monoclinic HfO2 in P21/c, S on O's site next to interstitial H, charge 0, spin 1/2, on the O site with 3 Hf at a mean 2.08 Å, about C1 symmetry by DD-PBE0 on HSE06 geometries (remark: this charge is never the stable one) → net spin on all the H atoms 0.37 electrons, net spin on all the Hf atoms 0.14 electrons, net spin on all the O atoms 0.18 electrons, net spin on all the S atoms 0.31 electrons